Computed values

phosphorus at the coincidence-lattice interface between Mo(110) and the Si-terminated (111) face of cubic 3C-SiC, 0.84 nm² of interface per solute atom, surface cell ratio 6:5, relative rotation 19.5°, residual SiC strain 2.3% / 0.2% | RPBE (remark: not checked against measurements; an idealized interface, with no sites tried inside the SiC) | segregation energy from a substitutional site in bulk Mo (negative if bound) (most stable site): -1.19 eV